Simulation summary

Within r2SCAN, from the elastic constants, triclinic Na₂Se₂O₇ (space group P-1) is found to have a polycrystalline longitudinal sound velocity of 3.86 km/s, a vt (polycrystal) of 2.15 km/s and an elastic Debye temperature of 290 K.
wolframite-type indium tantalate was studied in r2SCAN, from the elastic constants, where its polycrystalline longitudinal sound velocity equals 5.95 km/s, its vt (polycrystal) equals 3.04 km/s and its elastic Debye temperature equals 440 K.
Within r2SCAN+rVV10, from the elastic constants, monoclinic Sr₂P₂Se₆ (space group P2₁/c) is found to have a polycrystalline longitudinal sound velocity of 3.51 km/s, a vt (polycrystal) of 1.92 km/s and an elastic Debye temperature of 210 K.
rhombohedral WTe₃O₁₂ (space group R-3) was studied in r2SCAN+rVV10, from the elastic constants, where its polycrystalline longitudinal sound velocity equals 6.21 km/s, its vt (polycrystal) equals 4.15 km/s and its elastic Debye temperature equals 571 K.
monoclinic Cu₂GaTe₃ (space group Cc) was studied in r2SCAN, from the elastic constants, where its polycrystalline longitudinal sound velocity equals 3.72 km/s, its vt (polycrystal) equals 1.82 km/s and its elastic Debye temperature equals 202 K.
triclinic Y₄Zr₃O₁₂ (space group P-1) was studied in r2SCAN, from the elastic constants, where its polycrystalline longitudinal sound velocity equals 7.16 km/s, its vt (polycrystal) equals 3.88 km/s and its elastic Debye temperature equals 542 K.
Within r2SCAN, from the elastic constants, rhombohedral Sr₆ScAl(BO₃)₆ (space group R-3) is found to have a polycrystalline longitudinal sound velocity of 6.42 km/s, a vt (polycrystal) of 3.62 km/s and an elastic Debye temperature of 524 K.
monoclinic Mn₃PdS₆ (space group C2/m) was studied in r2SCAN, from the elastic constants, where its polycrystalline longitudinal sound velocity equals 4.99 km/s, its vt (polycrystal) equals 2.48 km/s and its elastic Debye temperature equals 308 K.